Computed values

Crystal & Symmetry & Functional & ΔE$_f$ [eV atom⁻¹] \\
\hline
trigonal PdReTe$_4$ & P$\bar{3}$m1 & rev-vdW-DF2 & 0.08 \\